{"compound": "Au5LuY2", "space_group": "Amm2", "method": "DFT-r2SCAN", "remark": "doubtful: the cell and its end members may not have kept one structure", "E_mix (ref. Y3Au5 and Lu3Au5, both P-62m) [meV atom⁻¹]": -2.124}
{"compound": "Au5Lu2Y", "space_group": "Amm2", "method": "PET-OMAD-S (machine-learned potential)", "remark": "doubtful: the cell and its end members may not have kept one structure", "E_mix (ref. Y3Au5 and Lu3Au5, both P-62m) [meV atom⁻¹]": 1.298}